crystal	symmetry	system	theory	remark	result
Al$_{4}$BAs$_{5}$	R3m	-	MN15-L	-	electron effective mass 0.16 electron masses
L12 NbZn$_{3}$	Pm$\bar{3}$m	-	PET-OMAD-S (machine-learned potential)	without LO-TO splitting	highest zone-center phonon 247 cm⁻¹
MgZn$_{4}$S$_{3}$Se$_{2}$	R3m	+1.2% uniaxial deformation along [1$\bar{1}$00]	HSE06	-	calculated smallest direct gap 2.568 eV; energy relative to the unstrained cell 0.775 meV/atom; uniaxial stress, positive in tension 0.957 GPa
InGa$_{3}$Al$_{2}$P$_{6}$	Pmm2	-	GFN1-xTB (tight binding)	without LO-TO splitting	highest zone-center phonon 400 cm⁻¹